Computed values

ordered Ge0.5Si0.5C in P63mc by PET-MAD-S 1.6 (machine-learned potential) → total energy with respect to the P3m1 configuration with 25% unlike-atom pairs -3.136 meV/atom